First-principles data

Task: estimate the DFT-PBEsol result for Hf3AlN (space group Cmcm).
Answer: bulk modulus 161 GPa
In the lab, Hf3AlN (phase not stated) shows a bulk modulus of 149 GPa (ceramic).

Task: estimate the DFT-PBEsol result for tetragonal Ni4Rh (space group I4/mmm, #139).
Answer: bulk modulus 236 GPa